Computed values

ωB97M-V//ωB97X-D3(BJ) gives the gas-phase dissociation ScCl3(NMe3)⁺ (in loosely held pieces) → ScCl2(NMe3)⁺ + Cl (remark: not checked against measurements) a dissociation energy at 0 K of 2.07 eV. ωB97M-V//ωB97X-D3(BJ) gives the gas-phase dissociation BCl2(hmds)⁻ → BCl2 + hmds⁻ (hmds: bis(trimethylsilyl)amido) (remark: not checked against measurements; the ion is at best metastable; a dipole-bound anion wouldn't show in this basis) a dissociation energy at 0 K of 3.06 eV. ωB97M-V//ωB97X-D3(BJ) predicts that the gas-phase dissociation Cr(CO)4(SMe2)⁻ → Cr(CO)4⁻ + Me2S (remark: not checked against measurements) has a dissociation energy at 0 K of 1.05 eV. ωB97M-V//ωB97X-D3(BJ) gives the gas-phase dissociation Pt(CO)2(NMe3)⁺ → Pt(CO)(NMe3)⁺ + CO (remark: not checked against measurements; far from the other functionals) a dissociation energy at 0 K of 0.93 eV.